Calculated properties

Formula & Space group & System & Theory & Remark & Result \\
\hline
orthorhombic Al4 As4 In1 N1 & Imm2 & - & r2SCAN+SOC & - & volume 21 Å³/atom \\
rhombohedral As1 Cs4 P1 Zn1 & R3m & - & DFT-PBEsol & - & calculated band gap 0.8 eV \\
monoclinic zirconium trisulfide & P21/m & uniaxial [010] strain of -1.5% & rVV10 & - & energy relative to the unstrained cell 2.067 meV/atom; uniaxial stress, positive in tension -2.082 GPa \\
rhombohedral zirconium(IV) sulfide & R-3m & - & vdW-DF-C09 & - & volume 22 Å³/atom \\
Mn3SnAs & P-4m2 & - & LDA+SOC & - & density of states within about 0.4 eV of the Fermi level 0.967 states/eV per atom; largest spin moment on one atom 3.054 μB; largest orbital moment on one atom, in size 0.034 μB \\
PdIrGe & P4/nmm & - & DFT-PBEsol & - & lowest optical phonon at the zone centre (negative if imaginary) 41.15 cm⁻¹ \\
monoclinic S1 Se1 Tl1 & P21/c & - & PET-MAD-S 1.6 (machine-learned potential) & - & lowest optical phonon at the zone centre (negative if imaginary) 28.98 cm⁻¹ \\
orthorhombic ordered Rb0.5Li0.5Br & Immm & at 4.5 GPa & DFT-r2SCAN & without LO-TO splitting & highest zone-center phonon 447 cm-1 \\
monoclinic At3 Ca2 P3 Sr4 & C2/m & - & DFT-HSE06 & doubtful: it includes the strain energy of another functional's geometry & energy of mixing from Sr2PAt and Ca2PAt in the R-3m structure 4.737 meV/atom \\
trigonal Si11 Sn1 & P3m1 & - & GFN1-xTB (tight binding) & - & volume 23 Å³/atom \\
tetragonal Ga2 Mg1 N4 Sn1 & I-42m & - & r2SCAN+D3(BJ)-ATM & - & hole mass (harmonic mean over directions) 0.429 m_e \\
orthorhombic silicon ditelluride & Ibam & (001) biaxial strain, ε = -0.75% & rVV10 & - & volume 34 Å³/atom \\
LaCuTe & P4/nmm & - & HISS & - & calculated band gap 0.0 eV \\
hexagonal ordered Nb2In0.5Al0.5C & P-6m2 & - & DFT-HSE06 & - & calculated band gap 0.0 eV \\
orthorhombic Al1 B1 N1 P1 & Pmc21 & - & DFT-r2SCAN & - & lattice constant a 3.224 Å; lattice constant b 5.713 Å; lattice constant c 5.020 Å; density 2.974 g/cm³; mean distance to the nearest neighbour 1.778 Å; shortest distance from P to its first shell of neighbours 2.021 Å \\
Fe3GaZn2 & P6/mmm & on the lattice of Fe3GaSn2 & DFT-HSE06 & - & calculated band gap 0.0 eV \\